First-principles data

Q: What does r2SCAN+rVV10 give for MoOF4 adsorbed on pristine Cu(111) (0.88 nm² cell)?
A: The nearest-neighbour distance from the molecule's F to surface Cu is 2.20 Å, the adsorption-induced elongation of the molecule's longest-stretched Mo-F bond is 6 % and the net Bader charge of the adsorbed molecule is -0.89 e.